We ran PBEsol, with HSE06's band energies on SnGeO3 (R-3) (carriers: holes) and found that its mobility of holes along the most favourable axis, computed using full matrix elements is 120 cm2/V·s, its ab-plane hole mobility μ_h for tetragonal, trigonal or hexagonal symmetry is 76 cm2/V·s, its c-axis hole mobility (tetragonal, trigonal or hexagonal crystal) is 120 cm2/V·s, its hole mobility weighted by the density-of-states effective mass to the power 3/2 is 44 cm2/V·s, its τ_m (holes) is 29 fs and its absolute value of the Seebeck coefficient S at p = 10¹⁸ cm⁻³ (p-type, same model) is 380 μV K⁻¹. We ran r²SCAN+rVV10 on the (121) surface plane of SiSF8 (P-4) and found that its specific surface energy is 0.08 J/m2. We ran DFT-r2SCAN on TiTa2W (F-43m) and found that its formation energy is 0.04 eV per atom. When InAlP2 (I-42d) (temperature: 300) is calculated with Boltzmann equation in r²SCAN+rVV10, the lattice thermal conductivity (κ_xx + κ_yy + κ_zz)/3 at 300 K (r2SCAN, BTE) is 28.42 W m-1 K-1, the lattice thermal conductivity along the least conductive direction at 300 K (BTE, r2SCAN) is 28.33 W m-1 K-1, the κ_L,max/κ_L,min at 300 K (r2SCAN, BTE) is 1.01, the mean fractional phonon linewidth at T = 300 K from r²SCAN Boltzmann transport calculations is 0.58 % and the r2SCAN BTE coherent share of κ_lat at 300 K is 0.54 %.